1. AgInSTe in I212121, #24: HSE06 hybrid DFT formation enthalpy -0.5 eV/atom
2. Sc8O3N2 in R-3m, no spin: r2SCAN meta-GGA formation enthalpy -2.1 eV/atom
3. B36CCa3Ge9 in R3m, #160: r2SCAN meta-GGA formation enthalpy -0.2 eV/atom
4. BaCd2P2 in P-3m1, #164: HSE06 hybrid DFT formation enthalpy -0.7 eV/atom
5. NScZr4 in C2/c, #15: r2SCAN meta-GGA formation enthalpy -0.7 eV/atom
6. C4Ta2Ti3 in P-3m1, #164: r2SCAN meta-GGA formation enthalpy -0.9 eV/atom
7. columbite CuNb2O6: r2SCAN+U formation enthalpy -2.5 eV/atom
8. B2GeNiO6 in R-3, #148: r2SCAN+U formation enthalpy -2.2 eV/atom
9. Bi2La2Rh3 in Pmmn, #59: r2SCAN+rVV10 formation enthalpy -0.8 eV/atom
10. Ag5Cl7 in P-1: r2SCAN+rVV10 formation enthalpy -0.6 eV/atom
11. CaCdO2 in R-3m, #166: HSE06 hybrid DFT formation enthalpy -2.0 eV/atom
12. Li11ZrAs5 in Cm: r2SCAN meta-GGA formation enthalpy -0.9 eV/atom
13. monoclinic AlGaO3: r2SCAN meta-GGA formation enthalpy -2.7 eV/atom
14. GaNaO8W2 in C2/c, #15: HSE06 hybrid DFT formation enthalpy -2.1 eV/atom
15. Dy4Se3 in R-3m, #166: r2SCAN+rVV10 formation enthalpy -1.7 eV/atom
16. MgScSn in I4/mmm, #139: r2SCAN meta-GGA formation enthalpy -0.5 eV/atom